{"compound": "monoclinic C5FeS5", "space_group": "C2/c", "method": "r2SCAN+rVV10", "density [g/cm³]": 1.857, "mean distance to the nearest neighbour [Å]": 1.564, "lattice constant a [Å]": 13.31, "lattice constant b [Å]": 7.455, "lattice constant c [Å]": 10.70, "β of the conventional cell [°]": 111.5}
{"compound": "tetragonal As3MnPt4Y2", "space_group": "P-4m2", "method": "PBEsol", "density [g/cm³]": 11.38, "mean distance to the nearest neighbour [Å]": 2.580, "lattice constant a [Å]": 4.079, "lattice constant c [Å]": 10.86, "mean distance from the Pt site to its first shell of neighbours [Å]": 2.528}
{"compound": "tetragonal Co3Rh5", "space_group": "P4/mmm", "method": "PBEsol", "density [g/cm³]": 11.57, "mean distance to the nearest neighbour [Å]": 2.547, "lattice constant a [Å]": 2.630, "lattice constant c [Å]": 14.34, "mean distance from the Rh site to its 12 nearest neighbours [Å]": 2.612}
{"compound": "rhombohedral Fe3Ga4Mn", "space_group": "R3", "method": "PBEsol", "density [g/cm³]": 8.209, "mean distance to the nearest neighbour [Å]": 2.394, "lattice constant a [Å]": 6.604, "lattice constant c [Å]": 8.056, "mean distance from the Ga site to its 13 nearest neighbours [Å]": 2.677}
{"compound": "cubic Au12CuZn3", "space_group": "Im-3m", "system": "-1.2% isotropic strain within the (001) plane", "method": "r²SCAN", "density [g/cm³]": 16.50, "mean distance to the nearest neighbour [Å]": 2.823, "shortest distance from Cu to its first shell of neighbours [Å]": 2.824, "longest distance from Cu to its first shell of neighbours [Å]": 2.864, "strain normal to the (001) plane [%]": 2.039}
{"compound": "tetragonal CaIn2O4", "space_group": "I4/mmm", "method": "r2SCAN+D3(BJ)", "density [g/cm³]": 6.111, "mean distance to the nearest neighbour [Å]": 2.129, "lattice constant a [Å]": 3.162, "lattice constant c [Å]": 18.14, "mean distance from the Ca site to its 8 nearest neighbours [Å]": 2.546}
{"compound": "tetragonal AlFe2S2", "space_group": "I4/mmm", "method": "r²SCAN", "density [g/cm³]": 4.187, "mean distance to the nearest neighbour [Å]": 2.362, "lattice constant a [Å]": 3.615, "lattice constant c [Å]": 12.31, "mean distance from the Al site to its 20 nearest neighbours [Å]": 3.425}
{"compound": "trigonal Se2Si", "space_group": "P-3m1", "measured": "Se2Si (phase not stated): density = 3.665 g/cm³", "method": "r2SCAN+D3(BJ)", "density [g/cm³]": 4.791, "mean distance to the nearest neighbour [Å]": 2.459, "lattice constant a [Å]": 3.478, "lattice constant c [Å]": 6.156, "mean distance from the Se site to its 3 nearest neighbours [Å]": 2.459}